Calculated properties

Calculations on a substitutional Cl impurity at the Te site (site 1 of 2) in trigonal ordered WS0.5Se0.5Te [P3m1] (1 in 8) with LDA (remark: doubtful: it includes the strain energy of another functional's geometry) yield a substitutional energy of -0.46 eV.

Calculations on orthorhombic La2TeSO2 [Aem2] with PBE (remark: doubtful: the gap is so narrow that the bands may be crossed or inverted) yield a calculated VBM–CBM gap of 0.03 eV.

With revPBE, we obtain for hexagonal Mo3Nb2HfN6 [P-62m] an average DOS within approximately ±0.4 eV of the Fermi level of 0.354 states/eV per atom.

Calculations on a (110)-oriented surface of orthorhombic TaTiSi4 [F222] (8.3 Å film) with PBE yield an E_surf of 2.39 J/m^2.

With PBE, we obtain for monoclinic ordered Mg3Sb0.5As1.5 [Cm] a mean separation ⟨d⟩ between antimony and its 7 closest neighbors of 2.921 Å and a mean separation ⟨d⟩ between arsenic and its 7 closest neighbors of 2.815 Å.

With PBEsol+D3, we obtain for trigonal Al2NP [P3m1] (remark: doubtful: it includes the strain energy of another functional's geometry) a formation enthalpy of -0.71 eV atom⁻¹.

With SCAN, we obtain for cubic CdAuSb [F-43m] (remark: doubtful) an average DOS within approximately ±0.4 eV of the Fermi level of 0.313 states/eV per atom.

With r²SCAN, we obtain for a neutral C interstitial in GeSi2C2Sn [I-4m2] (54-atom cell, from the pure elements) an energy of formation of 2.55 eV.